DFT results

We ran r2SCAN on tetragonal GePSrZn2 [No. 107] and found that its mass per unit volume is 5.136 g/cm³, its average nearest-neighbour interatomic distance is 2.639 Å, its lattice parameter along the a axis is 3.866 Å, its lattice parameter c is 13.93 Å and its mean bond length between the Zn site and its 4 nearest neighbours is 2.525 Å. We ran r2SCAN on rhombohedral ordered PbGe0.5Sn0.5 [No. 166] and found that its mass per unit volume is 7.118 g/cm³, its average nearest-neighbour interatomic distance is 2.760 Å, its lattice parameter along the a axis is 4.628 Å, its lattice parameter c is 45.70 Å and its mean bond length between the Pb site and its 4 nearest neighbours is 2.877 Å. We ran PBEsol on trigonal Au2InPdSb [No. 156] and found that its mass per unit volume is 11.93 g/cm³, its average nearest-neighbour interatomic distance is 2.743 Å, its lattice parameter along the a axis is 4.329 Å, its lattice parameter c is 6.320 Å and its mean bond length between the Au site and its 11 nearest neighbours is 3.059 Å. When cubic F6MgTl2Zn [No. 225] is calculated with r2SCAN, the mass per unit volume is 7.379 g/cm³, the average nearest-neighbour interatomic distance is 2.208 Å, the lattice parameter along the a axis is 8.200 Å, the average distance from Mg to its 6 nearest neighbors is 2.030 Å and the average distance from Zn to its 6 nearest neighbors is 2.069 Å.